DFT results

| Compound | Symmetry | Functional | Result |
|---|---|---|---|
| monoclinic C6H18F4O2P2Si | P2_1/c, monoclinic | r²SCAN+rVV10 | average QTAIM charge of H 0.09 e; average QTAIM charge of Si 3.40 e; average QTAIM charge of C -0.79 e; average QTAIM charge of P 3.22 e; average QTAIM charge of O -1.59 e; average QTAIM charge of F -0.88 e |
| monoclinic Ca2IrGa6 | C2/m, monoclinic | r2SCAN | average QTAIM charge of Ca 1.36 e; average QTAIM charge of Ir -1.42 e; average QTAIM charge of Ga -0.22 e |
| triclinic C11H7Cl3N2O | P-1, triclinic | r²SCAN+rVV10 | average QTAIM charge of C 0.30 e; average QTAIM charge of H 0.17 e; average QTAIM charge of O -1.22 e; average QTAIM charge of N -1.31 e; average QTAIM charge of Cl -0.21 e |
| cubic HfTaV4 | F-43m, cubic | r2SCAN | average QTAIM charge of Hf 1.11 e; average QTAIM charge of Ta -0.13 e; average QTAIM charge of V -0.24 e |